DFT results

ordered LiCd0.5Zn0.5P [R3m, rhombohedral] by Boltzmann equation in r2SCAN -> mean lattice thermal conductivity at 300 K by the Boltzmann equation in r2SCAN 4.19 W/(m K), ratio of the lattice thermal conductivity in r2SCAN at 300 K in the best direction to that in the worst 1.0, lattice thermal conductivity in r2SCAN at 300 K in the worst direction 4.18 W/(m K), mean width of the phonons, as a share of their frequency, at 300 K by the Boltzmann equation in r2SCAN 3.4 %